DFT results

| compound | case | theory | deformation energy of the surface [eV] | deformation energy of the adsorbate [eV] | interaction energy of the deformed adsorbate and surface [eV] | nonlocal dispersion term of the adsorption energy [eV] | zero-point energy change on adsorption [eV] | highest harmonic wavenumber of the adsorbate [cm-1] |
|---|---|---|---|---|---|---|---|---|
| Si(100)-(2×1) with one Br on each dimer atom and adsorbed CO | undissociated, 0.85 molecules/nm² | r²SCAN+rVV10 | 0.00 | 0.00 | -0.12 | -0.07 | 0.01 | 2187 |